First-principles data

* ZnGaInO₄ (P2/m, no. 10), nitrogen interstitial (Nᵢ), cation-ordered cell, lowest-energy image of the migration path: HSE06 hybrid DFT (remark: a rival form or path lies close; not checked against measurements) relaxation volume (charge +3, Fermi level at the valence band top) 26.1 Å³, relaxation volume (charge +3, Fermi level at the conduction band bottom) 37.1 Å³
* conversion of Al(CH₃CH(CH₂)CH₃)2 and TaBr₅ into Al(CH₃CH(CH₂)CH₃)2Br and TaBr₄ (all adsorbed) on the aluminum-terminated (110) face of Al₃Ta: optB88-vdW//rev-vdW-DF2 (remark: the same calculation in rev-vdW-DF2 missed its lab check; a lower minimum lies just before the saddle; the top lies below the separated reactants or products) activation barrier from the separately adsorbed reactants -0.07 eV
* wurtzite-structure GaN with 16.7% of its cation sites occupied by Y, (0001) film, -3% biaxial strain, one Ga₄₀Y₈N₄₈ SQS: DFT-LDA (remark: not checked against measurements) electromechanical coupling kt² 1.4 %
* B substituting for Si at the coincidence interface of Si-terminated NiSi2(111) with Ti-terminated TiN(111), one solute atom per 0.88 nm², matched at 7:12 surface cells, rotated by 10.9°, TiN strained by -2.8% and -2.8%: r2SCAN meta-GGA (remark: not checked against measurements; an idealized interface, with no sites tried inside the TiN) segregation energy from a substitutional site in bulk NiSi2 (negative if bound) (most stable site) -0.86 eV
* amorphous In-Ga-Zn-O (In:Ga:Zn = 2:1:3), Zn atom (bonded to 4 O at 1.90 to 2.08 Å) (the lower in coupling of 2 such), quenched, defect-free, sample ID 1: HSE06 on r2SCAN geometries (remark: such values missed their lab check; a learned potential made the glass; the sign means little, as η is near 1) quadrupole coupling C_Q of ⁶⁷Zn 18.7 MHz
* N2 adsorbed on a free sheet of graphene, coverage 0.77 per nm², intact: r2SCAN+rVV10 adsorption energy (negative if bound) -0.12 eV
* elementary step Si₃H₈* → SiH₃SiH₂* + SiH₃* over the Si termination of C49-TiSi₂(021) indexed with a < c < b: optB88-vdW//rev-vdW-DF2 (remark: the same calculation in rev-vdW-DF2 missed its lab check; further bonds break past the saddle) energy of the transition state relative to the gas-phase reactant -0.65 eV
* gaseous BiH3, name: bismuth trihydride: r2SCAN-D4//ωB97X-D3(BJ) (remark: not checked against measurements) vertical ionization energy 9.83 eV, adiabatic ionization energy (the cation is rearranged) 8.39 eV